[r²SCAN] orthorhombic MgZnGe (space group #62): mean energy of a set of vacancies = 0.51 eV
[r²SCAN] orthorhombic Mg3Pt3Zn2 (space group #71): mean energy of a set of vacancies = 1.05 eV
[r²SCAN] orthorhombic La5Ga2Sb2 (space group #64): mean energy of a set of vacancies = 1.18 eV
[r²SCAN] rhombohedral Fe4Co3 (space group #166): mean energy of a set of vacancies = 1.83 eV
[r²SCAN] tetragonal Sr5Sn3 (space group #140): mean energy of a set of vacancies = 1.36 eV
[r²SCAN] trigonal Ni13Ga3Ge6 (space group #152): mean energy of a set of vacancies = 0.25 eV
[r²SCAN] orthorhombic V5Si4 (space group #62): mean energy of a set of vacancies = 1.13 eV
[r²SCAN] orthorhombic Dy6RuCd5 (space group #65): mean energy of a set of vacancies = 1.16 eV
[r²SCAN] tetragonal Fe2Co3 (space group #139): mean energy of a set of vacancies = 1.99 eV
[r²SCAN] cubic Fe7Co (space group #229): mean energy of a set of vacancies = 1.92 eV
[r²SCAN+rVV10] tetragonal SrInBi2 (space group #123): mean energy of a set of vacancies = 0.58 eV
[r²SCAN] cubic TaMnIr2 (space group #225): mean energy of a set of vacancies = 0.82 eV
[r²SCAN] tetragonal Zr3Sb (space group #82): mean energy of a set of vacancies = 2.13 eV
[r²SCAN] tetragonal Y5Pt2Bi (space group #140): mean energy of a set of vacancies = 1.07 eV
[r²SCAN] orthorhombic LaAu7Al5 (space group #44): mean energy of a set of vacancies = 0.42 eV
[r²SCAN] orthorhombic Sc2NiSi3 (space group #59): mean energy of a set of vacancies = 1.76 eV